DFT results

crystal, case, functional, remark, result
the aqueous equilibrium [Ba(H2O)9]²⁺ + H2PO4⁻ ⇌ [Ba(H2PO4)(H2O)8]⁺ + H2O, "ligand, in any protonation state: phosphate", LC-ωPBE-D3(BJ)/SMD//B3LYP-D4 with no outer waters, the same calculation in ωB97M-V/SMD missed its lab check; the method's mean absolute error on like measurements is 10.4 log units, base-10 logarithm of the binding constant K at 25 °C -1.0
binding of C6H5O7³⁻ to [Mn(H2O)6]³⁺ in water to give [Mn(C6H5O7)(H2O)3] and 3 H2O, "ligand, in any protonation state: citrate", ωB97M-V/SMD//B3LYP-D4 with no outer waters, this method missed its lab check; the method's mean absolute error on like measurements is 9.3 log units, base-10 logarithm of the binding constant K at 25 °C 44.3; Δ_rG° at 25 °C -252.7 kJ/mol
complex formation equilibrium C3H4N2 + [Pb(C3H4N2)(H2O)3]²⁺ ⇌ [Pb(C3H4N2)2(H2O)2]²⁺ + H2O in aqueous medium, "ligand, in any protonation state: imidazole", r²SCAN-D4/SMD//B3LYP-D4 with no outer waters, the same calculation in ωB97M-V/SMD missed its lab check; the method's mean absolute error on like measurements is 10.1 log units, base-10 logarithm of the binding constant K at 25 °C 1.2
aqueous-phase conversion of [Co(H2O)6]³⁺ to [CoBr(H2O)5]²⁺ by coordination of Br⁻ and loss of H2O, -, r²SCAN-D4/SMD//B3LYP-D4 with no outer waters, the same calculation in ωB97M-V/SMD missed its lab check; the method's mean absolute error on like measurements is 10.1 log units; a species may have a lower form, base-10 logarithm of the binding constant K at 25 °C 12.6
the aqueous equilibrium [Ti(H2O)6]³⁺ + C6H4O2²⁻ ⇌ [Ti(C6H4O2)(H2O)4]⁺ + 2 H2O, "ligand, in any protonation state: catecholate", r²SCAN-D4/SMD//B3LYP-D4 with 12 explicit outer waters, the same calculation in ωB97M-V/SMD missed its lab check; the method's mean absolute error on like measurements is 2.9 log units, base-10 logarithm of the binding constant K at 25 °C 21.3
complex formation equilibrium [Cr(C2H8NO)(OH)(H2O)4]³⁺ + C2H7NO ⇄ [Cr(C2H7NO)(C2H8NO)(OH)(H2O)2]³⁺ + 2 H2O in aqueous medium, "ligand, in any protonation state: ethanolamine", LC-ωPBE-D3(BJ)/SMD//B3LYP-D4 with no outer waters, the same calculation in ωB97M-V/SMD missed its lab check; the method's mean absolute error on like measurements is 10.4 log units, base-10 logarithm of the binding constant K at 25 °C 10.4
the aqueous equilibrium [VO(H2O)5]²⁺ + H3SiO4⁻ ⇌ [VO(H3SiO4)(H2O)4]⁺ + H2O, "ligand, in any protonation state: silicate", PBE0-D3(BJ)/SMD//B3LYP-D4 with 12 explicit outer waters, the same calculation in ωB97M-V/SMD missed its lab check; the method's mean absolute error on like measurements is 3.3 log units; a structure keeps a stray imaginary mode, base-10 logarithm of the binding constant K at 25 °C 8.3
aqueous complexation reaction [Co(H2O)6]³⁺ + C6H4N3⁻ = [Co(C6H5N3)(OH)(H2O)4]²⁺ + H2O, "ligand, in any protonation state: benzotriazole", PBE0-D3(BJ)/SMD//B3LYP-D4 with no outer waters, the same calculation in ωB97M-V/SMD missed its lab check; the method's mean absolute error on like measurements is 10.0 log units, base-10 logarithm of the binding constant K at 25 °C 22.6
[Ce(H2O)8]^3+ + C5H7NO4^2- = [Ce(C5H7NO4)(H2O)5]^+ + 3 H2O (aqueous), "ligand, in any protonation state: L-glutamate", r²SCAN-D4/SMD//B3LYP-D4 with no outer waters, "the same calculation in ωB97M-V/SMD missed its lab check; the method's mean absolute error on like measurements is 10.1 log units; Ce's f orbital was held fixed, which can move it by several kJ/mol", base-10 logarithm of the binding constant K at 25 °C 18.7
[Mo(H2O)6]³⁺ + C2H4O7P2⁴⁻ ⇌ [Mo(C2H4O7P2)(H2O)4]⁻ + 2 H2O (aq), "ligand, in any protonation state: 1-hydroxyethane-1,1-diphosphonate", PBE0-D3(BJ)/SMD//B3LYP-D4 with 12 explicit outer waters, the same calculation in ωB97M-V/SMD missed its lab check; the method's mean absolute error on like measurements is 3.3 log units, base-10 logarithm of the binding constant K at 25 °C 23.2
equilibrium [Co(SO4)(H2O)5]⁺ + SO4²⁻ ⇌ [Co(SO4)2(H2O)4]⁻ + H2O in aqueous solution, "ligand, in any protonation state: sulfate", PBE0-D3(BJ)/SMD//B3LYP-D4 with no outer waters, the same calculation in ωB97M-V/SMD missed its lab check; the method's mean absolute error on like measurements is 10.0 log units, base-10 logarithm of the binding constant K at 25 °C 16.4
[Fe(CN)(H2O)5]²⁺ + CN⁻ = [Fe(CN)2(H2O)4]⁺ + H2O (aqueous), "ligand, in any protonation state: cyanide", ωB97M-V/C-PCM//B3LYP-D4 with no outer waters, the same calculation in ωB97M-V/SMD missed its lab check, base-10 logarithm of the binding constant K at 25 °C 11.4
the aqueous equilibrium [Cr(C3H2O4)(H2O)4]⁺ + C3H2O4²⁻ ⇌ [Cr(C3H2O4)2(H2O)2]⁻ + 2 H2O, "ligand, in any protonation state: malonate", ωB97M-V/C-PCM//B3LYP-D4 with no outer waters, the same calculation in ωB97M-V/SMD missed its lab check, base-10 logarithm of the binding constant K at 25 °C 29.2
complex formation equilibrium NH3 + [Sn(H2O)5]²⁺ ⇌ [Sn(NH3)(H2O)4]²⁺ + H2O in aqueous medium, -, PBE0-D3(BJ)/SMD//B3LYP-D4 with 12 explicit outer waters, the same calculation in ωB97M-V/SMD missed its lab check; the method's mean absolute error on like measurements is 3.3 log units, base-10 logarithm of the binding constant K at 25 °C 2.6
[V(H2O)6]^3+ + C2O4^2- = [V(C2O4)(H2O)4]^+ + 2 H2O (aqueous), "ligand, in any protonation state: oxalate", PBE0-D3(BJ)/SMD//B3LYP-D4 with no outer waters, the same calculation in ωB97M-V/SMD missed its lab check; the method's mean absolute error on like measurements is 10.0 log units, base-10 logarithm of the binding constant K at 25 °C 25.3
[Ge(H2O)4]²⁺ + H3SiO4⁻ = [Ge(H3SiO4)(H2O)2]⁺ + 2 H2O (aqueous), "ligand, in any protonation state: silicate", ωB97M-V/SMD//B3LYP-D4 with 12 explicit outer waters, this method missed its lab check; the method's mean absolute error on like measurements is 2.5 log units; a structure keeps a stray imaginary mode, base-10 logarithm of the binding constant K at 25 °C 9.9; Δ_rG° at 25 °C -56.3 kJ/mol
formation of [Fe(CN)3(H2O)3] from [Fe(CN)2(H2O)4]⁺ and CN⁻ in aqueous solution with loss of H2O, "ligand, in any protonation state: cyanide", PBE0-D3(BJ)/SMD//B3LYP-D4 with 12 explicit outer waters, the same calculation in ωB97M-V/SMD missed its lab check; the method's mean absolute error on like measurements is 3.3 log units, base-10 logarithm of the binding constant K at 25 °C 12.1